DFT results

low-density amorphous InGaZnO₄ (4.75 g/cm³), O atom (bonded to 4 In; 3.76 Å from the defect) at an O vacancy (charge +2; the missing O was bonded to 1 In, 1 Ga and 1 Zn; nearest metals In at 2.3 Å, Zn at 2.4 Å, Ga at 2.7 Å, Zn at 2.9 Å and Zn at 3.5 Å) / HSE06 on r²SCAN geometries (remark: such values missed their lab check; a learned potential made the glass; includes a lasting rearrangement of the glass; the sign means little, as η is near 1) / ¹⁷O quadrupole coupling C_Q (eQV_zz/h) 2.80 MHz